Simulation summary

CdHg4Se4Te(010) (space group Imm2, No. 44), 4.5 Å thick film | PBE | surface energy: 0.10 J/m²
Ge3C (space group P3m1, No. 156) | LDA | density of states within about 0.4 eV of the Fermi level: 0.210 states/eV per atom
Hf6NiSb2 (space group P31m), Cd substituting for Sb, 1 in 6 | PBE | substitution energy: 1.89 eV
WTiO4 (space group P-42_1m, No. 113), neutral W monovacancy (VW), 24-site supercell, all Δμ = 0 relative to the elemental phases | PBEsol | formation energy: 1.22 eV
NaLiNb2O6 (space group R3) | r2SCAN | volume: 12.0 Å³ per atom
AlGa3Sb4 (space group P-43m, No. 215) | PBE | volume: 29.9 Å³ per atom
GaAl3O6 (space group R3), Zr substituting for Al (site 3 of 3), 1 in 12 | LDA (remark: doubtful) | largest spin moment on one atom: 0.501 μB
B3PN2 (space group Cmc2_1, No. 36) | PBE | mean distance from P to its 4 nearest neighbours: 1.913 Å
MgBe3O4 (space group Cm, No. 8) | HSE06@PBE | calculated smallest direct gap: 7.282 eV
corundum-type In2O3(0001) (space group R-3c, No. 167), 9.7 Å thick film | r2SCAN | ionization potential: 6.81 eV [lab value: In2O3 (Ia-3): ionisation energy = 8.15 eV]
Mg4ZnO5 (space group Immm), (010) surface, 4.2 Å film | SevenNet-0 (machine-learned potential) | surface energy: 0.85 J/m²
TaW2N3 (space group P-6m2, No. 187), neutral Ta monovacancy (VTa), 24-site supercell, all Δμ = 0 relative to the elemental phases | PBEsol (remark: doubtful: it includes the strain energy of another functional's geometry) | formation energy: 0.74 eV
MgCuAl2 (space group Cmcm), neutral Mg-on-Cu antisite, 32-atom cell | r2SCAN | density of states within about 0.4 eV of the Fermi level: 0.246 states/eV per atom
HfGeTi2O8 (space group P3, No. 143) | PBEsol | mean electronic relative permittivity: 2.733 | long-wavelength refractive index (mean over directions): 1.653 | birefringence (extraordinary less ordinary index): -0.020
hexagonal WN(11-20) (space group P-6m2, No. 187), 8.6 Å thick film | r2SCAN | surface energy: 1.83 J/m²
Co3NiB2 (space group Fmm2, No. 42) | revPBE (remark: doubtful: it includes the strain energy of another functional's geometry) | formation energy: -0.18 eV per atom
Li2PtSb (space group F-43m) | SevenNet-l3i5 (machine-learned potential) | formation energy: -0.69 eV per atom
GeSnO4(010) (space group Cmmm, No. 65), 6.6 Å thick film | PBEsol | mean distance to the nearest neighbour: 1.924 Å | distance between the film's outermost nuclei: 6.034 Å | shortest distance between two atoms: 1.838 Å
PtPd3Ge4 (space group Cmc2_1, No. 36) | r2SCAN | density of states within about 0.4 eV of the Fermi level: 0.271 states/eV per atom
Cd2SSe (space group P4/mmm, No. 123) | PET-MAD-S 1.6 (machine-learned potential) | formation energy: -0.69 eV per atom
In2Ga3P5(100) (space group Imm2, No. 44), 8.0 Å thick film | PBE0@PBE | calculated smallest direct gap: 2.710 eV [lab value: Ga0.6In0.4P (alloy, F-43m): optical gap = 1.85 eV (continuous film 3-3.5 nm thick on GaP(111), ion-implanted and annealed, light absorption edge extrapolation)]
Zn2HgSeTe2 (space group P3m1, No. 156) | PBEsol | lattice constant a: 4.286 Å | lattice constant c: 10.61 Å
Nb4Ta2C3 (space group C2/m), (110) surface, 9.2 Å film | AM05 | work function: 2.81 eV
TaMoN2 (space group P-6, No. 174), Nb dopant on a Ta site (NbTa) (6-fold site), 11.1% Nb-doped | r2SCAN | lattice constant a: 5.170 Å | lattice constant c: 5.761 Å | mean distance from the doped site to its 6 nearest neighbours: 2.168 Å | change in volume per atom: 0.026 %